Simulation summary

Q: What does HSE12 give for a V3Mo3Al(010) slab in P-1 (d_slab = 11.3 Å) (remark: doubtful: it includes the strain energy of another functional's geometry)?
A: The E_surf is 2.89 J m⁻².

Q: What does HSE06 give for an Y-for-Gd substitution in C15 GdNi2 (1 out of 8)?
A: The substitution energy E_sub is -0.14 eV.

Q: What does PBEsol give for Cr2MnZnF8 in C2/m (remark: not the ground state; without LO-TO splitting)?
A: The highest phonon wavenumber at q = 0 (without LO–TO splitting) is 507 cm^-1.

Task: estimate the optB88-vdW result for a Bi-for-Se substitution (site 1 of 3) in TaW3Se6Te2 in Pmm2 (8.33% Bi substitution).
Answer: density of states within about 0.4 eV of the Fermi energy 0.450 states/eV per atom

Q: What does r2SCAN give for a CaO(0001) slab in P63/mmc (d_slab = 9.5 Å)?
A: The CBM depth below vacuum is 1.01 eV.
When CaO (Fm-3m) is measured, the electron affinity is 1 eV.

Task: estimate the HISS result for the (110) surface of ZrMoO4 in I41/amd (8.8 Å film).
Answer: valence band maximum below the vacuum level 5.65 eV

Task: estimate the LDA result for Sn substituting for Mg in MgNiN in P42/mmc (1 in 8) (remark: doubtful: it includes the strain energy of another functional's geometry).
Answer: substitution energy E_sub 2.64 eV

Task: estimate the LDA result for Mg9Si5 in P63/m (remark: doubtful: it includes the strain energy of another functional's geometry).
Answer: E_form -0.14 eV/atom

Task: estimate the r2SCAN+D3(BJ)-ATM result for an O-for-N substitution in AcZn2PN4 in I-42m (1 out of 16).
Answer: substitution energy E_sub -1.09 eV

Q: What does MS-PBEl give for Ir2PtNiAl4 in P4mm (remark: doubtful: it includes the strain energy of another functional's geometry)?
A: The E_form is -0.93 eV/atom.

Q: What does PBEsol give for ordered LaZnSi0.75Ge0.25 in Imm2?
A: The v_L (polycrystal) is 5.158 km/s, the shear sound speed (polycrystalline) is 3.135 km/s and the θ_D from the mean sound velocity is 368.7 K.

Q: What does HSE06+D3 give for an ultrathin sheet of LuSbI6 in C2 (2L)?
A: The valence band maximum below the vacuum level is 6.66 eV.